compound, case, method, remark, IR intensity per cell with the field normal to the surface [km/mol]
Q³ α-cristobalite SiO2(101) surface (4.9 SiOH nm⁻²), "band of the antisymmetric Si-O stretch of O bonded to two Si (one mode per cell) at the reacting site before the step O-SiMe3* + WF6 → O-WF5* + SiMe3F (earlier: SiMe3(NMe2) binds at O-H and loses NMe2 as HNMe2), lateral cell size 1.6 nm²", r2SCAN+rVV10, not checked against measurements, 390